At the SG4 level, V2Ti2MoC5 [R3m] shows a density of states within about 0.4 eV of the Fermi level of 0.452 states/eV per atom.

At the PET-OMat-S (machine-learned potential) level, a Co-for-Ge substitution in D03 Fe3Ge (1-in-8 replacement) shows a substitution energy of 0.6 eV.

According to LDA, the LaYAl2 (110) surface [P4/mmm] (10.3 Å thick) has a work function of 3.2 eV.

At the r²SCAN level, neutral antisite Ge on the Ga sublattice in Mn4GaGe3 [R3] (simulation box of 32 atoms) shows a density of states within about 0.4 eV of the Fermi level of 0.424 states/eV per atom, a spin polarisation near the Fermi level of -38.77 %, a net spin moment of the cell of 36.69 μB and a largest spin moment on one atom of 2.602 μB.

According to LDA, Ti5W [Cmmm] has a volume of 16 Å³ per atom.

At the r2SCAN+D3(BJ) level, a Ca-for-Zr substitution in zirconia [Pca21] (1-in-8 replacement) shows a calculated widest gap near the Fermi level of 3.562 eV and a calculated gap between filled and empty levels of 0.335 eV. When undoped ZrO2 (phase not stated) is measured, the band gap is 5.6 eV.

At the HLE16 level, a neutral Li vacancy in Li2CrF6 [P42/mnm] (36-atom cell) shows a net spin moment of the cell of 7 μB and a largest spin moment on one atom of 2.427 μB.

At the PBEsol level, an Al-for-Si substitution (9-fold site) in Y3Pt2Si3 [Cmcm] (1-in-18 replacement) shows a density of states within about 0.4 eV of the Fermi level of 0.448 states/eV per atom.